At the HSE06 ΔSCF level, an In atom (bonded to 1 H at 1.80 Å and 4 O at 2.11 to 2.17 Å; bonded to the added H; 1.8 Å into the amorphous InGaZn4O7 from the interface) at an O vacancy with added 2 H (charge +2; 1.4 Å into the amorphous InGaZn4O7 from the interface) in a stack of amorphous HfO2 film on amorphous InGaZn4O7 (remark: atoms' shifts narrowly missed their lab check; one small model of the interface; includes a wider rearrangement of the stack; atoms move off their sites) shows an In 3d chemical shift relative to the same atom in the absence of the defect of 0.03 eV.
At the r2SCAN ΔSCF level, an In atom (with a share of the trapped electrons; neighbours O at 2.18, 2.18 and 2.24 Å; nearest metal Zn at 2.56 Å; 1.91 Å from the defect) at an O vacancy holding one H (charge -1; as H on metal; the missing O was bonded to 2 In and 2 Zn; nearest metals Zn at 1.9 Å, In at 1.9 Å, Zn at 2.4 Å, In at 2.6 Å and Zn at 3.0 Å) in indium zinc oxide (amorphous, 1 In per 2 Zn) (remark: not checked against measurements; a learned potential made the glass; it may ionize in a larger cell; metals trap two of the electrons, and in HSE06 such forms are almost never as stable as charge +1; without the cell's charged background, about 0.2 eV higher per unit of positive charge) shows an In 3d XPS binding energy shift vs. the mean over In atoms in the defect-free film of -0.44 eV.
According to LAK ΔSCF on r2SCAN geometries, an In atom (with a share of the trapped electrons; neighbours O at 2.21, 2.22, 2.24 and 2.29 Å; nearest metal Ga at 2.71 Å; 1.19 Å from the defect) at an O vacancy (charge 0; the missing O was bonded to 1 In and 2 Ga; nearest metals In at 1.2 Å, Ga at 1.6 Å, Ga at 3.2 Å, Ga at 3.3 Å and Ga at 3.4 Å) in amorphous In-Ga-Zn-O (In:Ga:Zn = 1:4:1) (remark: not checked against measurements; a learned potential made the glass; includes a lasting rearrangement of the glass) has an In 3d XPS binding energy shift vs. the mean over In atoms in the defect-free film of -0.38 eV.
According to r2SCAN ΔSCF, an In atom (neighbours O at 2.04, 2.07, 2.10, 2.24, 2.30 and 2.62 Å; nearest metal Ga at 2.95 Å; 3.1 Å from the defect) at interstitial H (charge +1; as a hydroxyl; nearest metals Ga at 2.5 Å, In at 2.7 Å, Ga at 2.9 Å, In at 3.1 Å and Zn at 3.1 Å) in amorphous InGaZnO4 (cooled at 3 K/ps) (remark: not checked against measurements; a learned potential made the glass; without the cell's charged background, about 0.2 eV higher per unit of positive charge) has an In 3d XPS binding energy shift vs. the mean over In atoms in the defect-free film of 0.11 eV.
At the r2SCAN ΔSCF level, Li on In's site in zinc-blende InP (space group F-43m) (charge -2, atom: In with 4 P at 2.52 to 2.58 Å, 4.1 Å from the defect) (remark: such values missed their lab check, which had only other elements; one k-point can split like atoms by about 0.3 eV) shows a binding-energy shift of the In 3d photoemission peak from its position in the defect-free material of -0.57 eV, an In 3d initial-state CLS vs. defect-free bulk of -0.58 eV and a ΔEB(In 3d) due to final-state effects (vs. the pristine host) of 0.01 eV.
At the PBEsol ΔSCF on HSE06 geometries level, an In atom (bonded to 4 O at 2.04 to 2.20 Å and 2 F at 2.30 to 2.37 Å; bonded to the added F; 4.4 Å into the amorphous In2O3 from the interface) at an O vacancy with added 2 F (charge 0; 5.5 Å into the amorphous In2O3 from the interface) in a stack of amorphous HfO2 film on amorphous In2O3 (remark: atoms' shifts narrowly missed their lab check; one small model of the interface; includes a wider rearrangement of the stack) shows an In 3d core-level shift with respect to the mean binding energy in the interior of a-In2O3 without the defect of 0.23 eV, an initial-state part of ΔEB(In 3d) w.r.t. the mean EB of interior sites in amorphous In2O3 with the defect absent of 0.13 eV and a final-state term in ΔEB(In 3d), taking the interior mean of the defect-free amorphous In2O3 as zero of 0.10 eV.
At the r2SCAN ΔSCF level, an In atom (with a share of the trapped electrons; neighbours O at 2.17, 2.20, 2.23 and 2.37 Å; nearest metal In at 2.81 Å; 2.63 Å from the defect) at interstitial H (charge -1; as a hydroxyl; nearest metals In at 2.6 Å, In at 2.6 Å, In at 2.7 Å, Ga at 3.1 Å and In at 3.1 Å) in amorphous In-Ga-Zn-O (In:Ga:Zn = 4:1:1) (remark: not checked against measurements; a learned potential made the glass; metals trap two of the electrons, and in HSE06 such forms are almost never as stable as charge +1; includes a lasting rearrangement of the glass; without the cell's charged background, about 0.2 eV higher per unit of positive charge) shows an In 3d XPS binding energy shift vs. the mean over In atoms in the defect-free film of 0.43 eV.
According to PBEsol ΔSCF on HSE06 geometries, an In atom (bonded to 4 O at 1.98 to 2.32 Å; 2.9 Å from the defect's centre; 1.6 Å into the amorphous SiO2 from the interface) at an O vacancy with added N (charge +5; 0.5 Å into the amorphous InGaZnO4 from the interface) in a stack of amorphous SiO2 film on amorphous InGaZnO4 (remark: atoms' shifts narrowly missed their lab check; one small model of the interface; includes a wider rearrangement of the stack; an unsure alignment; atoms move off their sites; the passivant doesn't stay bonded at the defect) has an In 3d chemical shift relative to the same atom in the absence of the defect of 1.85 eV, an In 3d ΔBE, initial-state part (with defect minus without, same atom) of 1.78 eV and a screening part of the defect-induced In 3d core-level shift (same atom, with vs. without the defect) of 0.07 eV.